Simulation summary

With DFT (PBEsol), we obtain for an As-for-Si substitution (As_Si) in RhTi₂Si₂ (space group P4/mbm) (1 in 12) a ΔE_sub of 0.4 eV.
With MACE-MPA-0 (machine-learned potential), we obtain for In₃PtSc₄(110) surface (space group P4/mmm) (6.8 Å film) a surface energy of 1.0 J/m^2.
With PBEsol+SOC, we obtain for plutonium diantimonide(110) surface (space group Cmce) (6.5 Å film) a net magnetic moment μ of 1.5 Bohr magnetons per atom.
Calculations on a neutral Ba interstitial in Ba2Au4AlGe3 (space group P-4m2) (30-atom cell, from the pure elements) with DFT (PBEsol) yield a formation energy E_f of 2.7 eV.
With HSE06 hybrid DFT, we obtain for a neutral Pt vacancy (7-fold site) in Ba3Pt7Pd2 (space group C2/m) (36-atom cell) a density of states N(E) averaged over approximately E_F ± 0.4 eV of 0.397 states/eV per atom.
Calculations on antifluorite magnesium germanide(110) surface (space group Fm3̄m) (6.7 Å film) with r2SCAN meta-GGA (remark: doubtful: the gap is so narrow that the bands may be crossed or inverted) yield a computed minimum vertical band gap of 0.083 eV. In experiments on bulk Mg2Ge (Fm-3m), the smallest direct gap is 1.64 eV.
With PBEsol+DMFT, we obtain for Fe5GaAl2 (space group I4/mmm) a largest long-lived d-shell local moment in the paramagnetic state of 2.156 μB and an instantaneous d-shell moment (maximum over sites) of 2.494 μB.
Calculations on SnLaO(100) surface (space group P4/nmm) (4.0 Å film) with HSEsol yield a computed band gap of 0.0 eV.
With DFT (PBEsol), we obtain for a neutral Ni vacancy defect (Vac_Ni) (site 2 of 2) in RuNi₂CaO₆ (space group R3) (40-atom cell, from the pure elements) (remark: doubtful: the cell isn't fully relaxed) a formation energy E_f of 1.1 eV.
Calculations on TiHf2NbC4 (space group R3m) with BEEF-vdW yield a density of states N(E) averaged over approximately E_F ± 0.2 eV of 0.241 states/eV per atom.
Calculations on a neutral native Al interstitial (Alᵢ) in AlSbSe₄ (space group C2/m) (36-atom cell) with HSE06+D3(BJ) yield a density of states N(E) averaged over approximately E_F ± 0.4 eV of 0.136 states/eV per atom.
Calculations on Ga₅VTi₄(110) surface (space group P4/mmm) (5.8 Å film) with r2SCAN meta-GGA (remark: doubtful) yield a density of states N(E) averaged over approximately E_F ± 0.2 eV of 0.527 states/eV per atom, an electron spin polarization in an energy window around E_F of -15.83 % and a highest spin moment of any atom of 2.191 μB.
Calculations on bismuth bromide (space group R3̄) with PET-OMAD-S+D3(BJ) (machine-learned potential) yield a bulk modulus B of 14 GPa.
With PBEsol+DMFT, we obtain for Fe₇Mn (space group I4/mmm) a largest long-lived d-shell local moment in the paramagnetic state of 2.434 μB and an instantaneous d-shell moment (maximum over sites) of 2.972 μB.
Calculations on RhY₂Si₂(010) surface (space group C2/m) (6.3 Å film) with r2SCAN meta-GGA yield a computed band gap of 0.0 eV.
With DFT (PBEsol), we obtain for Al₉Fe₂Ba (space group P6/mmm) a density of states N(E) averaged over approximately E_F ± 0.4 eV of 0.589 states/eV per atom.